spinel Sn₃N₄ by r2SCAN -> density ρ 7.42 g/cm3, energy relative to competing phases 89 meV atom⁻¹, energy of cohesion 4.05 eV atom⁻¹; vs expt.: density 7.42 g/cm³ (γ, spinel)
SrAuBi (P6₃mc, hexagonal) by r2SCAN -> density ρ 8.90 g/cm3, energy relative to competing phases 24 meV atom⁻¹, energy of cohesion 3.32 eV atom⁻¹